MnScTiO4 [Cmc21] by r2SCAN+U → highest magnetic moment on any atom 4.24 μB, spontaneous magnetization 0.00 T, FM stabilisation energy against the most favourable competing order -82 meV per magnetic atom
zinc gallium sulfide [P-42m] by r2SCAN → net spin moment 0.00 Bohr magnetons per atom
KTi2H7 [Amm2] by r2SCAN → computed VBM–CBM gap 0.26 eV
U2Co2Sn [P4/mbm], no spin by r2SCAN → shear modulus of elasticity 36 GPa, elastic modulus (E) 99 GPa
Ta2S [P-3m1] by r2SCAN+rVV10 → computed VBM–CBM gap 0.00 eV
BeCoSiO4 [I-4] by r2SCAN+U → crystallographic density D_x 3.64 g cm⁻³
FePdF5 [C2/m] by r2SCAN+U → atomic volume 15.3 A^3/atom
BeMn2O4 [P21/c] by r2SCAN+U → atomic volume 9.5 A^3/atom